O on As's site near the interface of Al2O3 on As-terminated In0.5Ga0.5As(001), 7.3 Å into the In0.5Ga0.5As from interface 1, the upper As-terminated (001) face of In0.5Ga0.5As against Al2O3, at a site bonded to 2 Ga + 2 In
functional: DFT-HSE06
remark: one site in one model; a metastable level; this method missed its lab check
energy of the 0/-1 transition level relative to the valence-band edge of In0.5Ga0.5As: 0.38 eV
(0/-1) charge transition level below the CBM of In0.5Ga0.5As: 0.14 eV
(0/-1) charge transition level above the a-Al2O3 VBM: 4.44 eV
energy from the 0/-1 transition level up to the amorphous Al2O3 CBM: 1.00 eV